Calculations on the vacancy-N pair (V(O)–N(O)) in ZrHfO4 (No. 7) (polar orthorhombic phase, Hf and Zr in alternate (001) planes, charge 0, spin 1/2, on the O site with 1 Hf and 2 Zr at a mean 2.11 Å and the O site with 2 Hf and 2 Zr at a mean 2.19 Å, about C1 symmetry, nucleus: N with 2 Zr at 2.07 to 2.23 Å and 2 Hf at 2.13 to 2.15 Å, part of the defect, 4.47 Å from the atom with the most spin) with hybrid DFT (HSE06) yield a nitrogen-14 hyperfine interaction tensor eigenvalue closest to zero of 1.35 MHz, a ¹⁴N principal hyperfine coupling constant (middle by magnitude) of 1.47 MHz, an A(¹⁴N) principal value (largest in magnitude) of 6.79 MHz and a core spin-polarisation contribution to the ¹⁴N Fermi contact term of -1.35 MHz.

Calculations on an O atom (neighbours Ga at 1.87 Å (which has 4 O), Ga at 1.88 Å (4 O), Zn at 2.03 Å (4 O); 2.4 Å from the defect) at interstitial H (charge 0; as H on metal; nearest metals Zn at 1.8 Å, Ga at 2.2 Å, In at 2.5 Å, Ga at 3.2 Å and Ga at 3.4 Å) in amorphous oxide with a metal composition of In:Ga:Zn = 2:3:1 with HSE06 on r2SCAN geometries (remark: a learned potential made the glass; the structure isn't a minimum in HSE06; this form is never the stable one in HSE06) yield a local s spin magnetization inside the PAW sphere of 0.003 electrons and a p spin population ρ_p inside the atom's PAW sphere of 0.042 electrons.

With LAK on r2SCAN geometries, we obtain for an O atom (bonded to 1 In and 3 Zn; 4.00 Å from the defect) at interstitial H (charge +1; as a hydroxyl; nearest metals Zn at 2.5 Å, Zn at 2.5 Å, Zn at 2.6 Å, Zn at 2.7 Å and Ga at 3.2 Å) in amorphous oxide with a metal composition of In:Ga:Zn = 1:1:4 (remark: such values missed their lab check; a learned potential made the glass) a C_Q (e²qQ/h) of ¹⁷O of -2.59 MHz.

Calculations on polar orthorhombic (Pca21) HfO2 with Ce on 12.5% of the cation sites (stress-free, one quasi-random Hf28Ce4O64 cell, uniform polarization reversal with the polar and spacer layers swapping roles) with r2SCAN+rVV10 (remark: not checked against measurements) yield a reaction energy of polarization switching, E_final − E_initial, without dopant rearrangement of 6.3 meV per formula unit and a c-axis spontaneous polarization, half the polarization change on switching of 48.8 μC/cm².

Calculations on Rh(acac)3 adsorbed on Rh(111) (acac: acetylacetonate) with r2SCAN+rVV10//rev-vdW-DF2 (remark: the same calculation in rev-vdW-DF2 missed its lab check on binding energies; the slab's lower magnetic state isn't used) yield a harmonic Gibbs free energy of adsorption at 10 Pa and 200 °C of -1.55 eV, a harmonic Gibbs free energy of adsorption at 10 Pa and 300 °C of -1.17 eV and a harmonic Gibbs free energy of adsorption at 10 Pa and 400 °C of -0.79 eV.

Calculations on the aqueous cleavage of the Sn-O bond of Sn(CH3)(OH)2-OSn(OH)2CH3 (a cluster model of a tin-oxo resist) by HF2⁻ (3 further explicit waters, etchant at 1 mol/L, a path on which the metal first binds the new group) with ωB97M-V/SMD//B3LYP-D4 (remark: this method missed its lab check; in ωB97M-V/SMD it lies below a neighboring minimum, so is no barrier from that side; includes the metal's uptake of water; the metal may hold too few waters; forms with a further bridge, which can be much lower, were left out) yield a first transition-state free energy with respect to infinitely separated reactants (tin–fluorine bond formation and hydrogen transfer, 25 °C) of 7.5 kJ/mol.

Calculations on Fe/1T-TiS2 monolayer with one upper-face S monovacancy (one Fe atom, no substrate) with RPBE on r2SCAN+rVV10 geometries (remark: the same calculation in r2SCAN+rVV10 missed its lab check) yield an adsorption energy at the most stable site, relative to the isolated atom (positive = bound) of 3.63 eV, a transition-state energy for penetration relative to the free atom of -1.90 eV, a most favorable site energy, adatom on the perfect sheet as reference of 0.14 eV and an energy of the penetration transition state referenced to the adatom on the pristine sheet of 1.87 eV.

Calculations on an O atom (bonded to 1 In, 2 Ga and 1 Zn at 1.85 to 2.39 Å) in a-InGaZnO4 (low density, 5.24 g/cc) (defect-free, quenched sample 2) with DFT (r2SCAN) (remark: such values missed their lab check; a learned potential made the glass; the sign means little, as η is near 1) yield a C_Q (e²qQ/h) of ¹⁷O of 4.25 MHz and a quadrupole asymmetry parameter η of 0.90.

Calculations on the decomposition of surface-bound CHCHCCH to surface-bound CHCCHC and hydrogen adatom on Ir(211) with r2SCAN+rVV10//rev-vdW-DF2 (remark: the same calculation in rev-vdW-DF2 missed its lab check) yield an activation energy (E_a) relative to the adsorbed reactant state of 0.73 eV.

Calculations on the aqueous cleavage of the Si-N bond of Si(NHSiH3)3-NH2 (a cluster model of silicon nitride) by water (helped by HF) (3 further explicit waters, etchant at 1 mol/L, an alternative to the lowest path found, associative path) with ωB97M-V/C-PCM//B3LYP-D4 (remark: this method missed its lab check; ωB97M-V's Si-N barriers are far below those from measured etch rates) yield a Gibbs free energy barrier at 25 °C (largest rise from the reactants or any preceding minimum) of 85.4 kJ/mol.

With rev-vdW-DF2, we obtain for Mo(OH)Cl adsorbed on Mo/N-terminated β-Mo2N(001) a net Bader charge of the adsorbate of -0.57 e, an adsorption-induced work function change at a coverage of one adsorbate per 1.08 nm² of -0.14 eV and a highest harmonic vibrational frequency of the adsorbate of 3591 cm⁻¹.

With transition-state theory on HSE06-D3(BJ)//r2SCAN+rVV10, we obtain for the reaction Si-H* + SiCl4 → Si-Cl* + SiHCl3 on H-terminated Si(110) (one H per top-layer Si atom) (1.25 nm² cell, gas at 10 Pa) (remark: r2SCAN+rVV10 missed its lab check on sticking probabilities) a log₁₀ of the net reaction rate per surface site (s⁻¹) at 150 °C, side reactions ignored of -18.1, a log₁₀ of the net reaction rate per surface site (s⁻¹) at 250 °C, side reactions ignored of -14.6, a log₁₀ of the net reaction rate per surface site (s⁻¹) at 350 °C, side reactions ignored of -12.2 and a log₁₀ of the net reaction rate per surface site (s⁻¹) at 450 °C, side reactions ignored of -10.5.

With r2SCAN+rVV10, we obtain for an inhibitor layer of trichloro(propyl)silane (bound by Si(nPr)Cl3 + H* → SiC3H7Cl2* + HCl) on amorphous HfO2 with 6.7 OH per nm² (1.19 nm² cell) (remark: this method missed its lab check on layers' densities and losses; one patch of a glass that a learned potential made) a stepwise reaction energy per added molecule for a coverage increase from 0 to 0.8 molecules/nm² of -1.02 eV, a stepwise reaction energy per added molecule for a coverage increase from 0.8 to 1.7 molecules/nm² of -0.82 eV, a stepwise reaction energy per added molecule for a coverage increase from 1.7 to 2.5 molecules/nm² of -0.50 eV and a stepwise reaction energy per added molecule for a coverage increase from 2.5 to 3.3 molecules/nm² of -0.06 eV.

Calculations on Al3Zr4 (No. 191) (stoichiometric crystal) with RPBE + transition-state theory with r2SCAN vibrations (remark: the same calculation in r2SCAN missed its lab check on diffusion in compounds; leaves out a mechanism that could be faster; a lower path may exist) yield a local Arrhenius slope −k_B ∂ln D/∂(1/T) at 300 °C for net-transport, non-tracer D of whole formula units within the basal plane of 4.41 eV, a log10 of the mass-transport (not tracer) diffusion coefficient of whole formula units in cm²/s at 100 °C in the basal plane of -59.5, a log10 of the mass-transport (not tracer) diffusion coefficient of whole formula units in cm²/s at 300 °C in the basal plane of -38.7 and a log10 of the mass-transport (not tracer) diffusion coefficient of whole formula units in cm²/s at 400 °C in the basal plane of -33.0.

With r2SCAN+rVV10, we obtain for an α-In2Se3/α-In2Se3 bilayer (top layer fourfold side up, bottom layer fourfold side down) undergoing interlayer translation from AbBcA BaCcB to AbBcA CbAaC (at +1% biaxial strain, sites lettered from the bottom, anions in capitals) (remark: not checked against measurements) a Frenkel-Kontorova shear soliton energy of 0.726 eV/nm, a tensile domain wall energy γ_DW from the Frenkel-Kontorova model of 1.303 eV/nm and a tensile domain-wall width w from the Frenkel-Kontorova (FK) model of 6.14 nm.

With hybrid DFT (HSE06), we obtain for an interstitial Si atom (Si(i)) in rutile MgF2 (with the pure elements as reservoirs) (remark: a lower state may be missing; not checked against measurements) a formation energy (charge -2, Fermi level at VBM) of 24.94 eV and a formation energy (charge -3, Fermi level at VBM) of 34.35 eV.